At the r²SCAN+rVV10 level, As2Cd2Sr6Te5 in R-3m shows a ΔH_f of -1.6 eV/atom.

According to r²SCAN+rVV10, BiPb2Te4 in C2/m has a total magnetic moment per atom of 0.0 μB/atom.

At the r2SCAN level, BaPt4Y3 in Pmn21 shows a total magnetic moment per atom of 0.0 μB/atom.

At the r2SCAN level, B4Bi2Sc2Zr in P-3m1 shows a total magnetic moment per atom of 0.0 μB/atom.